First-principles data

Crystal  Case  Functional  Result
the first transition state in the aqueous cleavage of the In-As bond of In(OH)2(H2O)-AsH2 (a cluster model of InAs) by water  6 further explicit waters, in pure water, hydrolysis; at this point: 2 H transfers  B3LYP-D4/C-PCM  In–As distance to the leaving group 2.598 Å; magnitude of the imaginary vibrational frequency 996 cm⁻¹
InAs model cluster In(OH)₂(H₂O)-AsH₂ at the first transition state of its indium–arsenic bond cleavage by HCl in aqueous medium  3 further explicit waters, etchant at 1 mol/L, its parts already together, a path on which the metal first binds the new group; at this point: In-Cl forms and In-O breaks  B3LYP-D4/C-PCM  In–As distance to the leaving group 2.588 Å; magnitude of the imaginary vibrational frequency 48 cm⁻¹; interatomic distance r(In-Cl) for the developing bond 3.055 Å; ∠(forming bond, bond to LG) 95 degrees